DFT results

## KHgSb (potassium mercury antimonide) (space group P6<sub>3</sub>/mmc, #194)
HSE06+SOC results
intrinsic Seebeck coefficient along the c axis at 300 K: -35 μV K⁻¹
intrinsic Seebeck coefficient along the c axis at 600 K: -37 μV K⁻¹
intrinsic Seebeck coefficient along the c axis at 900 K: -17 μV K⁻¹

## alpha-stannous tungstate
HSE06+SOC results
intrinsic S<sub>aa</sub>(900 K): -563 μV K⁻¹
undoped b-axis Seebeck coefficient at 900 K: 1254 μV K⁻¹
intrinsic Seebeck coefficient along the c axis at 900 K: -288 μV K⁻¹